First-principles data

formula & space group & system & theory & remark & result \\
\hline
MoSeTe & Imm2 & - & rVV10 & - & lowest optical phonon at the zone centre (negative if imaginary) 20.21 cm⁻¹ \\
(10-10) Zn6Se5Te surface & P31m, No. 157 & 18.1 Å thick film & OFR2 & - & ionization potential 5.54 eV \\
(110) Cu2HgGeSe2Te2 surface & Fmm2, No. 42 & 11.9 Å thick film & DFT-r2SCAN & - & surface energy 0.43 J/m2 \\
Cd7S4Se3 & R3 & Zn substituting for Cd (site 3 of 3), 1 in 14 & DFT-r2SCAN & doubtful: the result may have an error that comes from the set-up or the analysis & mean distance from the doped site to its 6 nearest neighbours 2.775 Å \\
Ca2Pd2Si & Fdd2 & - & DFT-HSE06 & - & density of states within about 0.4 eV of the Fermi level 0.267 states/eV per atom \\
Ga2PAs & R-3m & (11-20) surface, 9.8 Å film & r2SCAN+rVV10 & doubtful: it includes the strain energy of another functional's geometry & surface energy 0.97 J/m2 \\
(10-10) Sn2NiF6 surface & P-3, No. 147 & 20.3 Å thick film & DFT-PBEsol & - & surface energy 0.19 J/m2 \\
fergusonite yttrium niobate & C2/c, No. 15 & - & DFT (LDA) & doubtful: it includes the strain energy of another functional's geometry & formation energy -3.56 eV/atom \\
Sc4AuZnGa2 & R-3m, No. 166 & neutral V_Ga defect, 32-atom supercell, referenced to the pure elements & DFT-HSE06 & doubtful: it includes the strain energy of another functional's geometry & formation energy 2.01 eV \\
RbAuS2 & P4/mbm, No. 127 & - & DFT-r2SCAN & - & formation energy -0.73 eV/atom \\
Y2InGaAl3N7 & Cm, No. 8 & - & PET-MAD-S 1.6 (machine-learned potential) & - & formation energy -1.17 eV/atom \\
(11-20) TiTa2WN4 surface & P3m1, No. 156 & 7.2 Å thick film & DFT-r2SCAN & - & density of states within about 0.2 eV of the Fermi level 0.549 states/eV per atom \\
(101) PdZnIn4 surface & P4/mmm, No. 123 & 7.4 Å thick film & DFT-r2SCAN & - & density of states within about 0.2 eV of the Fermi level 0.465 states/eV per atom \\
MgPt7Sb2P2 & C2/m, No. 12 & Ge_Sb defect, substitution level 1/8 & DFT-HSE06 & - & density of states within about 0.4 eV of the Fermi level 0.328 states/eV per atom \\
La2Pd3AuSb4 & P-4m2 & neutral Sb vacancy (site 1 of 3), 30-atom cell & DFT-r2SCAN & - & mean outward shift of the defect site's first shell of neighbours -0.033 Å; largest shift of a host atom 0.147 Å \\
(10-11) BaAl2Ti2O8 surface & P-3, No. 147 & 12.3 Å thick film & HSEsol+SOC & - & electron affinity 1.80 eV \\